DFT results

At the a photodiode's simulation (drift-diffusion, with HSE06's gap and carriers and r2SCAN+rVV10's spectrum) level, F1 N1 Ti1 (Pmmn) shows a quantum efficiency η at λ = 850 nm of 0.00 %.